Calculated properties

When a free-standing TiO2(110) thin film (rutile, P42/mnm, 6 cation layers) (2×1 lateral cell (38 Å²), no adsorbates, 1 substitutional Y at Ti sites and 1 H_i, dopants in cation layer 1 from the surface) is calculated with one-shot HSE06 on r2SCAN+rVV10 orbitals and geometries (remark: the same calculation in r2SCAN+rVV10 missed its lab check), the E_seg(Y) relative to the slab's central layers (negative means segregation is preferred) is -0.566 eV per Y.